Calculated properties

| compound | system | theory | remark | result |
|---|---|---|---|---|
| the reaction Co(CH3NC(CH2)NCH3)* → Co* + CH3NC(CH2)NCH3* on Si-terminated CoSi2(111) | - | rev-vdW-DF2 | this method missed its lab check; no saddle was found on the path | energy of the proposed path's top above the adsorbed reactant 0.14 eV |
| elementary step Al(N(CH3)2)(Cp)* → Al(N(CH3)2)* + (Cp)* on the mixed Al/Ni termination of NiAl(110) | - | RPBE//rev-vdW-DF2 | no saddle was found on the path | energy of the proposed path's top above the adsorbed reactant 0.93 eV |
| decomposition of SiFN(CH3)2* to N(CH3)2* + SiF* on the Si-terminated (10-11) facet of hexagonal-phase MoSi2 | - | r²SCAN+rVV10//rev-vdW-DF2 | the same calculation in rev-vdW-DF2 missed its lab check; no saddle was found on the path | energy of the proposed path's top above the adsorbed reactant 0.55 eV |
| decomposition of Al(CH3)3* to Al(CH3)2* + CH3* on the (110) face of CoAl terminated by both aluminum and cobalt and carrying 14.3 Al adatoms per square nanometer | surface cell area 0.91 nm² | rev-vdW-DF2 | this method missed its lab check on clean surfaces' barriers; an adsorbed state may be short-lived; it may split as it lands; no saddle, as the path falls straight to the products; DFT didn't follow the whole path; the top lies below the separated reactants or products | energy of the proposed path's top above the adsorbed reactant -0.06 eV |
| splitting of Al(C2H5)(CH3)* into Al(C2H5)* and CH3* on the Al3Ti(110) surface with aluminum as the outermost layer | - | rev-vdW-DF2 | this method missed its lab check; no saddle, as the path falls straight to the products; the top lies below the separated reactants or products | energy of the proposed path's top above the adsorbed reactant 0.04 eV |
| the reaction BHI2* → BHI* + I* on Mo(321) | - | r²SCAN+rVV10//rev-vdW-DF2 | the same calculation in rev-vdW-DF2 missed its lab check; no saddle, as the path falls straight to the products; further bonds break past the saddle; the top lies below the separated reactants or products | energy of the proposed path's top above the adsorbed reactant -0.01 eV; energy of the proposed path's top relative to the gas-phase reactant -1.59 eV |
| RhH(PF3)3(a) → RhH(PF3)2(a) + PF3(a) on the rhodium (111) surface | - | r²SCAN+rVV10//rev-vdW-DF2 | the same calculation in rev-vdW-DF2 missed its lab check; no saddle was found on the path; the slab's lower magnetic state isn't used | energy of the proposed path's top above the adsorbed reactant 0.01 eV |
| fragmentation of adsorbed SiI2OH into SiI2 and OH adspecies on Si-terminated t-WSi2(112) | - | rev-vdW-DF2 | this method missed its lab check; no saddle, as the path falls straight to the products | energy of the proposed path's top above the adsorbed reactant 0.02 eV |
| dissociation of adsorbed Al(CH3CH(CH2)CH3)2(Cp) into adsorbed Al(CH3CH(CH2)CH3)2 and adsorbed Cp on Al/Rh-terminated RhAl(110) | - | optB88-vdW//rev-vdW-DF2 | the same calculation in rev-vdW-DF2 missed its lab check; no saddle was found on the path | energy of the proposed path's top above the adsorbed reactant 0.00 eV; energy of the proposed path's top relative to the gas-phase reactant -2.47 eV |
| reaction AlCpCl* → AlCl* + (Cp)* on Al-terminated θ-CuAl2(001) | - | r²SCAN+rVV10//rev-vdW-DF2 | the same calculation in rev-vdW-DF2 missed its lab check; no saddle was found on the path | energy of the proposed path's top above the adsorbed reactant 0.22 eV |
| Al(C2H5)Cl* → Al(C2H5)* + Cl* on the Al-terminated Al3Ta(110) surface | - | optB88-vdW//rev-vdW-DF2 | the same calculation in rev-vdW-DF2 missed its lab check; no saddle was found on the path; the top lies below the separated reactants or products | energy of the proposed path's top above the adsorbed reactant 0.38 eV |
| reaction Al(acac)(CH3)2* → Al(acac)(CH3)* + CH3* on Al-terminated RuAl(100) | acac: acetylacetonate | r²SCAN+rVV10//rev-vdW-DF2 | the same calculation in rev-vdW-DF2 missed its lab check; no saddle, as the path falls straight to the products | energy of the proposed path's top above the adsorbed reactant 0.34 eV; energy of the proposed path's top relative to the gas-phase reactant -2.31 eV |